First-principles data

Q: What does PBEsol ΔSCF on r2SCAN+rVV10 geometries give for an As atom (in AsH; bonded to H, and to 2 Ru and Al of the surface) of reacted AsH3 (split into AsH (on Al and Ru) and 2 × H (on Ru)) on bare RuAl(110) surface (adsorbate coverage of 1.00 per nm²) (remark: its lab check passed, but had no case like this; its calibration, in a metal, may not carry over; other products may be lower)?
A: The As 3d5/2 core-level binding energy (CLBE, Fermi-level reference, aligned to one measured peak) is 40.62 eV.

Q: What does PBEsol ΔSCF on r2SCAN+rVV10 geometries give for an As atom (bonded to 2 H and C) of gaseous (tert-butyl)arsine (AsH2(tBu)) (isolated molecule) (remark: its lab check passed, but lacked some of these elements; its calibration, in a metal, may not carry over)?
A: The As 3d5/2 BE (vs. E$_{vac}$, one-point calibration to experiment) is 47.91 eV.

Q: What does RPBE ΔSCF on r2SCAN+rVV10 geometries give for an As atom (bonded to 3 N) of gaseous tris(dimethylamino)arsine (As(NMe2)3) (isolated gas-phase molecule) (remark: its lab check passed, but lacked some of these elements; its calibration, in a metal, may not carry over)?
A: The As 3d5/2 BE (vs. E$_{vac}$, one-point calibration to experiment) is 48.00 eV.

Q: What does HSE06 ΔSCF on r2SCAN+rVV10 geometries give for an As atom (bonded to 3 H, and to Si of the surface) of intact adsorbed AsH3 on Si(100)-p(2×2) (clean, buckled dimers) (adsorbate coverage of 0.85 per nm²) (remark: its lab check passed, but had no case like this; its calibration, in a metal, may not carry over; at best metastable, as a reacted form is lower)?
A: The E$_B$(As 3d5/2) (adsorbate-free surface E$_{vac}$ = 0, calibrated to one experimental line) is 48.71 eV.

Task: estimate the RPBE ΔSCF on r2SCAN+rVV10 geometries result for an As atom (bonded to 3 H, and to Mo of the surface) of intact adsorbed AsH3 on bare Mo(110) surface (adsorbate coverage of 0.89 per nm²) (remark: its lab check passed, but had no case like this; its calibration, in a metal, may not carry over; at best metastable, as a reacted form is lower).
Answer: As 3d5/2 core-level binding energy (CLBE, Fermi-level reference, aligned to one measured peak) 42.46 eV

Task: estimate the PBEsol ΔSCF on r2SCAN+rVV10 geometries result for a surface As atom (bonded to 3 In; level with the surface's top heavy atom; one of 6 alike) of bare InAs(110) surface (remark: its calibration, in a metal, may not carry over).
Answer: As 3d5/2 BE (vs. E$_{vac}$, one-point calibration to experiment) 45.33 eV

Q: What does HSE06 ΔSCF on r2SCAN+rVV10 geometries give for an As atom (bonded to 3 Cl) of gaseous arsenic trichloride (AsCl3) (isolated gas-phase molecule) (remark: its lab check passed, but lacked some of these elements; its calibration, in a metal, may not carry over)?
A: The As 3d5/2 BE (vs. E$_{vac}$, one-point calibration to experiment) is 51.60 eV.

Task: estimate the PBEsol ΔSCF on r2SCAN+rVV10 geometries result for a surface As atom (bonded to 3 Ga, and to Si of the adsorbate; 0.4 Å below the adsorbate-free surface's top heavy atom) beside reacted SiH2Cl2 (split into ClH2Si (on As) and Cl (on Ga)) on bare GaAs(110) surface (adsorbate coverage of 0.74 per nm²) (remark: its lab check passed, but had no case like this; its calibration, in a metal, may not carry over; other products may be lower).
Answer: E$_B$(As 3d5/2) (adsorbate-free surface E$_{vac}$ = 0, calibrated to one experimental line) 46.24 eV